Calculated properties

N dangling bond (backed by three Ga) with added H near the interface of SiO2 on GaN(1-100), 1.0 Å into the GaN from interface 1 by DFT-HSE06 (remark: one site in one model; a lower structure may be missing; not checked against measurements) -> energy of reaction for passivation, with the atomic chemical potential fixed by H2 molecules and EF at the centre of the GaN band gap (negative if energy is released) -2.52 eV
W_In + H near the interface of amorphous HfO2 on amorphous In3GaZn2O8, 6.6 Å into the amorphous In3GaZn2O8 from interface 1 by DFT-r2SCAN (remark: one site in one model; not checked against measurements) -> passivation reaction energy at the midgap Fermi level of amorphous In3GaZn2O8, chemical potential set by H2 molecules (negative if exothermic) -1.12 eV
defect complex V_O + 2 H near the heterointerface of an amorphous HfO2 film on amorphous InGaZn4O7, 6.7 Å into the amorphous InGaZn4O7 from interface 1 by DFT-HSE06 (remark: one site in one model; a lower structure may be missing; the passivant doesn't stay bonded at the defect; includes a wider rearrangement of the stack; not checked against measurements) -> passivation reaction energy at the midgap Fermi level of amorphous InGaZn4O7, chemical potential set by H2 molecules (negative if exothermic) -2.27 eV
a Ga dangling bond (backed by two As and one O) with added H near the interface of Al2O3 on cation-terminated In0.5Ga0.5As(001), 0.4 Å into the In0.5Ga0.5As from interface 1, the upper cation-terminated (001) face of In0.5Ga0.5As against Al2O3 by DFT-HSE06 (remark: one site in one model; a lower structure may be missing; not checked against measurements) -> energy of reaction for passivation, with the atomic chemical potential fixed by H2 molecules and EF at the centre of the In0.5Ga0.5As band gap (negative if energy is released) -0.21 eV
an N dangling bond (backed by two Si) with added H near the interface of Si3N4 on Si(001), 0.1 Å into the Si from interface 2 by DFT-HSE06 (remark: one site in one model; a lower structure may be missing; this method missed its lab check) -> ΔE_pass (molecular H2 reference, EF at Si midgap, negative if exothermic) -1.49 eV
model 2 of the a-SiO2/a-InGaZnO4 interface with a nearby O vacancy and added H, 2.1 Å into the amorphous InGaZnO4 from interface 2 by DFT-HSE06 (remark: one site in one model; a lower structure may be missing; the passivant doesn't stay bonded at the defect; its depth differs with its charge; not checked against measurements) -> passivation reaction energy at the midgap Fermi level of amorphous InGaZnO4, chemical potential set by H2 molecules (negative if exothermic) -1.53 eV
O vacancy with added H near the amorphous Al2O3/amorphous In3GaZn2O8 interface, 6.7 Å into the amorphous In3GaZn2O8 from interface 2 by DFT-HSE06 (remark: one site in one model; the defect moves or rebonds away from this site; a lower structure may be missing; the passivant doesn't stay bonded at the defect; includes a wider rearrangement of the stack; not checked against measurements) -> passivation reaction energy at the midgap Fermi level of amorphous In3GaZn2O8, chemical potential set by H2 molecules (negative if exothermic) -1.50 eV
Si_In + H near the interface of amorphous HfO2 on amorphous In2O3, 3.1 Å into the amorphous In2O3 from interface 1 by DFT-HSE06 (remark: one site in one model; includes a wider rearrangement of the stack; not checked against measurements) -> passivation reaction energy at the midgap Fermi level of amorphous In2O3, chemical potential set by H2 molecules (negative if exothermic) -2.33 eV
H added to a threefold-coordinated Si atom (bonded to three C) near the interface of SiO2 with the polar surfaces of 4H-SiC, 0.8 Å into the 4H-SiC from interface 1, the Si face, (0001), of 4H-SiC against SiO2 by DFT-HSE06 (remark: one site in one model; a lower structure may be missing; this method missed its lab check) -> passivation reaction energy referenced to H2 molecules, with the Fermi level at midgap of 4H-SiC (negative = exothermic) -1.20 eV
O vacancy with added H near the amorphous Al2O3/amorphous InGa3Zn2O8 interface, 0.4 Å into the amorphous Al2O3 from interface 2 by DFT-HSE06 (remark: one site in one model; includes a wider rearrangement of the stack; a lower structure may be missing; the passivant doesn't stay bonded at the defect; not checked against measurements) -> passivation reaction energy at the midgap Fermi level of amorphous InGa3Zn2O8, chemical potential set by H2 molecules (negative if exothermic) -1.58 eV
amorphous Al2O3/bixbyite In2O3(001) heterostructure containing a near-interface Ti_In center with extra H, 3.7 Å into the bixbyite In2O3 from interface 1 by DFT-r2SCAN (remark: one site in one model; not checked against measurements) -> ΔE_pass (vs. molecular H2, EF at bixbyite In2O3 midgap, negative if exothermic) -0.72 eV
Si dangling bond (backed by two Si and one O) with added H near the interface of HfO2/nitrided SiO2 on Si(001), 0.4 Å into the Si from interface 1, the upper (001) face of Si against SiO2 by HISS (remark: one site in one model; a lower structure may be missing; the same calculation in HSE06 missed its lab check) -> ΔE_pass (molecular H2 reference, EF at Si midgap, negative if exothermic) -1.44 eV
an O vacancy with added 2 H near the interface of amorphous HfO2 on amorphous InGaZnO4, 0.8 Å into the amorphous InGaZnO4 from interface 1 by DFT-r2SCAN (remark: one site in one model; a nearby site is lower; a lower state of another sort isn't counted; includes a wider rearrangement of the stack; a lower structure may be missing; the passivant doesn't stay bonded at the defect; not checked against measurements) -> passivation reaction energy at the midgap Fermi level of amorphous InGaZnO4, chemical potential set by H2 molecules (negative if exothermic) -3.13 eV
defect complex V_O + 2 H near the heterointerface of an amorphous Al2O3 film on amorphous InGaZn4O7, 0.2 Å into the amorphous InGaZn4O7 from interface 2 by DFT-r2SCAN (remark: one site in one model; a lower structure may be missing; the passivant doesn't stay bonded at the defect; includes a wider rearrangement of the stack; not checked against measurements) -> passivation reaction energy at the midgap Fermi level of amorphous InGaZn4O7, chemical potential set by H2 molecules (negative if exothermic) -2.51 eV
O vacancy with added H near the amorphous Al2O3/amorphous InGaZnO4 interface, 1.5 Å into the amorphous InGaZnO4 from interface 1 by DFT-r2SCAN (remark: one site in one model; a nearby site is lower; a lower state of another sort isn't counted; a lower structure may be missing; the passivant doesn't stay bonded at the defect; not checked against measurements) -> passivation reaction energy at the midgap Fermi level of amorphous InGaZnO4, chemical potential set by H2 molecules (negative if exothermic) -1.57 eV
O dangling bond (backed by one Si) with added H near the interface of SiO2 on Si(110), 5.8 Å into the amorphous SiO2 from interface 1 by DFT-HSE06 (remark: one site in one model; a lower structure may be missing; this method missed its lab check) -> ΔE_pass (molecular H2 reference, EF at Si midgap, negative if exothermic) -2.23 eV